## tetragonal Fe₂LiNaO₄ in #82
r2SCAN+U results
crystal density: 3.47 g/cc
E_hull (compound itself excluded from the hull): 46 meV/atom

## CsCl-type MnV
DFT-PBEsol results
crystal density: 7.70 g/cc
N(E_F): 0.30 per eV per atom